Calculated properties

Q: What does LDA give for HgSnCl6 (space group R-3)?
A: The reciprocal of the direction-averaged inverse hole effective mass is 1.409 mₑ, the Hill-averaged shear modulus GH is 12.79 GPa, the Young's modulus (Voigt–Reuss–Hill average) is 34.45 GPa, the single-crystal elastic constant C11 is 53.60 GPa and the single-crystal elastic constant C12 is 28.40 GPa.